compound  space group  system  theory  remark  result
Si  -  antimony-fluorine pair (Sb_Si–F_i), net magnetization 0 μB (q = +2), 1 μB (q = +1)  DFT-r2SCAN  one charge is never the lowest (negative U); the pair isn't bound at some charges; this method missed its lab check  ε(2+/+) − Ev 0.48 eV; Ec − ε(2+/+) 0.30 eV
amorphous In-Ga-O with In:Ga = 1:5  -  H atom (of a hydroxyl; nearest O at 0.979 and 1.74 Å; its O has Ga at 1.93 Å (which has 4 O), In at 2.16 Å (6 O)) at interstitial H (charge -1; as a hydroxyl; nearest metals In at 2.5 Å, Ga at 2.6 Å, Ga at 2.6 Å, In at 3.0 Å and Ga at 3.2 Å)  HSE06 on r2SCAN geometries  such values missed their lab check, which had only other elements; a learned potential made the glass; metals trap two of the electrons, and in HSE06 such forms are almost never as stable as charge +1  ²H C_Q 0.246 MHz; quadrupolar asymmetry parameter ηQ 0.08
elementary step Al(CH3)2Cl* + RuCl2(CO)3* → Al(CH3)2Cl2* + RuCl(CO)3* on Al/Ru-terminated RuAl(110)  -  -  RPBE//rev-vdW-DF2  this method puts whole depositions too far uphill; a bond is so stretched that an adsorbate may be little more than its pieces  ΔE_rxn (species adsorbed separately) -0.09 eV
amorphous HfO2 slab bearing 6.7 OH per square nanometer of surface  -  band of the bend of OH bonded to two Hf (the 5th highest in wavenumber of 6 such; one mode per cell), 1.2 nm² surface cell  DFT-PBEsol  not checked against measurements; one small patch, and a learned potential made the glass  IIR per cell (E ⊥ surface) 62 km/mol
single Co adatom on the Al(110) surface  -  -  transition-state theory on RPBE with r2SCAN+rVV10's prefactor  the same calculation in r2SCAN+rVV10 missed its lab check on barriers; the adatom is metastable, as it's lower once it enters or rearranges the surface; the prefactor is assumed, and may be tenfold off  exchange rate per path with a surface atom at 25 °C 700000 s⁻¹; exchange rate per path with a surface atom at 100 °C 1.7e+07 s⁻¹; exchange rate per path with a surface atom at 250 °C 6.8e+08 s⁻¹; exchange rate per path with a surface atom at 400 °C 5.2e+09 s⁻¹
the reaction RuH(PF3)2* → RuH(PF3)* + PF3* on Ru/Si-terminated CsCl-type RuSi(110) precovered with 12.3 Si per nm²  -  0.97 nm² cell  harmonic transition-state theory on RPBE//rev-vdW-DF2  the surface itself rearranges  log10(kf/s⁻¹) at 200 °C 2.3; log10(kf/s⁻¹) at 300 °C 4.3; log10(kf/s⁻¹) at 400 °C 5.6; lg(k_rev/s⁻¹) at 300 °C, site-normalised, unit coverages 8.3
the reactant complex of the gas-phase ligand exchange MoF5 + SiH(CH3)3 → MoHF4 + SiF(CH3)3  -  doublet  ωB97X-D3(BJ)  -  S − S(separated reactants) at 298 K and 1 bar -165.9 J/(mol K); length of the additional Mo-Si bond between the two reactants 3.21 Å; Mayer bond order (MBO) of the additional Mo–Si bond linking the reactants 0.20; Hirshfeld group charge Q of the atoms originating from the first reactant -0.18 e; net spin population (α − β) on the first reactant moiety 0.99
α-cristobalite SiO2(101) with 4.9 single silanols per nm²  -  band of the Si-O stretch of OH bonded to Si (the higher in wavenumber of 2 such; one mode per cell) at the reacting site after the step O-Ru(C5H5)(CO)2* + H2O → O-Ru(OH)(CO)2* + CpH (earlier: RuCpEt(CO)2 binds at O-H and loses Et as C2H6), 1.6 nm² cell  r2SCAN+rVV10  not checked against measurements; the product may have lower forms  IIR per cell (E ⊥ surface) 59 km/mol
zero-bias junction of FE Hf0.5Zr0.5O2(001) (Pca2_1) with Ti-terminated TiN(111) on both sides  -  8 cation planes thick, ordered alloy, rock-salt TiN strained to fit the film, abrupt single-domain model, polarization counted from cubic fluorite, polarized from bottom to top, with one added O atom between cation planes 6 and 7 from the bottom, one per 79 Å², neutral cell, planes counted from the interface that the polarization points away from  r2SCAN+rVV10  not checked against measurements; the film became distorted at an interface  energy shift of the bands in cation layer 1 upon defect formation (EF set to zero) 0.00 eV; energy shift of the bands in cation layer 2 upon defect formation (EF set to zero) 0.02 eV; energy shift of the bands in cation layer 3 upon defect formation (EF set to zero) 0.04 eV; energy shift of the bands in cation layer 4 upon defect formation (EF set to zero) 0.05 eV; energy shift of the bands in cation layer 5 upon defect formation (EF set to zero) 0.04 eV; energy shift of the bands in cation layer 6 upon defect formation (EF set to zero) -0.02 eV
bare InAs(110)  -  etch step *AsH2 + *AsH → *As + AsH3(g) (AsH3 forming from AsH2 and a neighbouring AsH; once the site has reacted with 3 HCl), 1.57 nm² cell  r2SCAN+rVV10  the reference surface relaxed to a lower form; the saddle covers only a later part of the step  arsenic-hydrogen distance in the transition-state geometry, for the bond that forms 1.79 Å; As-H separation at the saddle point (bond broken in the reaction) 1.81 Å; As-In distance at the transition state, a bond that the reaction breaks, shorter of two 2.67 Å; As–In distance at the saddle point, longer of two bonds broken by the reaction 4.75 Å; lower bound on ν‡, the imaginary frequency at the saddle point 562 1/cm
zinc-blende SiGe  F-43m  Ga on Si's site next to Ga on Si's site, an ordered alloy, charge -1, spin 1/2, about C2v symmetry, nucleus: Si with 4 Ge at 2.40 Å, 6.05 Å from the atom with the most spin, mean of 2 alike  DD-PBE0 on HSE06 geometries  the cell is far too small for this state  Voronoi spin population of the atom 0.022 electrons
the reaction AlI3* → AlI2* + I* on Al-terminated Al3Ti(110) precovered with 8.6 Br per nm²  -  1.4 nm² cell  harmonic transition-state theory on optB88-vdW//rev-vdW-DF2  the same calculation in rev-vdW-DF2 missed its lab check on clean surfaces' barriers; the surface itself rearranges; the layer rearranges into a lower form than its reference; an adsorbed state may be short-lived; it may split as it lands; the layer has a lower arrangement that the search missed; counts from the reactant's rearranged layer; the top may be too high, as its layer is in a higher form than the reactant's; may include a further rebuilding of the surface; may be too fast, as any rise to the separated fragments isn't counted  log10(kf/s⁻¹) at 200 °C -5.4; log10(kf/s⁻¹) at 300 °C -2.4; log10(kf/s⁻¹) at 400 °C -0.2
AuAl2  Fm-3m  free-standing 0.64 nm thick (110) film, 3 atomic layers, 300 K, current along [1-10]  PBEsol + non-self-consistent spin-orbit coupling on rescaled r2SCAN geometries  not checked against measurements  Sharvin conductance per unit width 5.64 G₀/nm; area-normalized ballistic conductance 0.687 ×10¹⁵ S/m²; ballistic G/A as a fraction of the bulk value 1.03; CRTA conductivity divided by the bulk value at identical τ 0.773
Hf-doped rutile GeO2 (P42/mnm) with 6.25% of the Ge sites substituted (2.2×10²¹ cm⁻³)  -  periodically repeated neutral dopants, lattice constants fixed at the undoped r2SCAN values, no SOC  TASK on r2SCAN geometries  not checked against measurements  doped-to-undoped conduction band velocity ratio at the filling level for one electron per dopant, corrected for supercell band folding 0.97; Bloch character of the unfolded conduction band at the filling level for one electron per dopant atom 90 %; Hf character of the CB (at EF for 1 e⁻ per dopant) 1.7 %; fraction of the conduction band on the replaced host atom prior to doping, at the filling level for one electron per dopant 3.5 %
the aqueous cleavage of the Si-O bond of Si(C6H5)(OH)2-OSiH3 (a cluster model of a low-k film or a silane's monolayer) by water (helped by H3PO4)  -  3 further explicit waters, etchant at 1 mol/L, associative path  ωB97M-V/C-PCM//B3LYP-D4  this method missed its lab check; in ωB97M-V/SMD it lies below a neighboring minimum, so is no barrier from that side  ΔG‡ of TS2 (2 H transfers) measured from the separated reactants at 25 °C 91.0 kJ mol⁻¹; ΔG(TS3, Si–O cleavage + H transfer) vs. separated reactants at 25 °C 89.3 kJ mol⁻¹
(0001)-cut slab of B4 (wurtzite, P63mc) AlN with 7 cationic layers and vacuum on both sides  -  2×2 cell, 3 pairs of OH⁻ (+ face) and H⁺ (− face), 1 Al → Ga per 33 Å² cell, dopants mid-film in the middle layers  r2SCAN+rVV10  not checked against measurements; sensitive to the arrangement of H; the k-mesh can miss a band edge  ionisation energy of the positively polarised face 5.38 eV; VBM depth below the vacuum level of the negative polar face 3.58 eV; EA (positive polar face) 2.59 eV; electron affinity E_vac − EC on the side with negative bound polarization charge 0.79 eV; calculated E_gap (counting any surface states) 2.79 eV
clean TiN(100) surface  -  surface Ti atom (bonded to 5 N, and to Cl of the adsorbate; level with the adsorbate-free surface's top heavy atom; one of 4 alike) beside intact adsorbed GeCl4, θ = 0.86 nm⁻²  PBEsol ΔSCF on r2SCAN+rVV10 geometries  its lab check passed, but had no case like this; partly dissociated, with a bond stretched by over 18%; its calibration, in a metal, may not carry over  Ti 2p3/2 core-level binding energy relative to EF (calibrated against one experimental peak) 454.99 eV
ordered Hf0.5Zr0.5O2  Pc  aluminum-nitrogen pair (AlHf–NO), polar orthorhombic phase, Hf and Zr in alternate (001) planes, charge +3, spin 1/2, on the O site with 2 Hf and 1 Zr at a mean 2.11 Å, about C1 symmetry, nucleus: Zr with 7 O at 2.05 to 2.32 Å, 3.11 Å from the atom with the most spin  DFT-HSE06  the isotropic part lacks core polarization  ⁹¹Zr dipolar hyperfine term T (A∥ = a_iso + 2T) -3.13 MHz
the reaction Mo(PhEt)2* → Mo(PhEt)* + PhEt* on Mo(110) precovered with 4.6 O per nm²  -  1.75 nm² cell, PhEt: ethylbenzene  harmonic transition-state theory on RPBE//rev-vdW-DF2  the path may rise further; only an estimate, as no saddle converged; may be too fast, as any rise to the separated fragments isn't counted; the reactant is unbound in this method, so this means little  log10(kf/s⁻¹) at 200 °C 3.8; log10(kf/s⁻¹) at 300 °C 5.3; log10(kf/s⁻¹) at 400 °C 6.3
V_Si near the SiO2/4H-SiC(11-20) interface  -  interface 1, site 0.7 Å inside 4H-SiC, with 3 C and 1 O nearest neighbours bonded  DFT-HSE06  one site in one model; the defect moves or rebonds away from this site  net magnetic moment (spin only) in charge state +1 1 μ_B; shortest C···C separation across the vacancy, charge state +1 1.51 Å; largest Hirshfeld-projected spin on any one atom, an C atom, charge state +1 0.46 μ_B
4H-SiC  P6_3mc  gallium-carbon pair (Ga_Si–C_i), 4H, Si(k) site, q = 0, S = 1/2, approx. Cs symmetry  DFT-HSE06  -  total carbon spin population 0.78 electrons; total gallium spin population 0.00 electrons; total silicon spin population 0.23 electrons
formation of HCO* and OH* from HCOOH* on ruthenium (0001) precovered with CH3 at an areal density of 5.9 × 10¹⁴ cm⁻²  -  supercell area of 1.02 nm²  optB88-vdW//rev-vdW-DF2  not checked against measurements; an adsorbed state may be short-lived  ΔE_rxn (species adsorbed separately) -0.52 eV
a-InGaZnO (In:Ga:Zn = 1:1:2)  -  In atom (bonded to 6 O; 3.81 Å from the defect) at an O vacancy (charge +2; the missing O was bonded to 2 In and 2 Zn; nearest metals Zn at 2.3 Å, In at 2.3 Å, In at 2.4 Å, Zn at 2.9 Å and Zn at 3.2 Å)  LAK on r2SCAN geometries  such values missed their lab check, which had only other elements; a learned potential made the glass; includes a lasting rearrangement of the glass; the sign means little, as η is near 1  nuclear quadrupole interaction constant C_Q(¹¹⁵In) 147 MHz
amorphous SiO2 on amorphous InGaZnO4  -  Si atom (bonded to 3 O at 1.62 to 1.65 Å and 1 Si at 2.39 Å; 1.3 Å from the defect's centre; 3.8 Å into the amorphous SiO2 from the interface) at an O vacancy (charge 0; 3.2 Å into the amorphous SiO2 from the interface) in a stack  r2SCAN ΔSCF on HSE06 geometries  atoms' shifts narrowly missed their lab check; one small model of the interface; the frozen core made Si's shifts 12% too large in test molecules  defect-induced shift in the Si 2p binding energy of the same atom -0.74 eV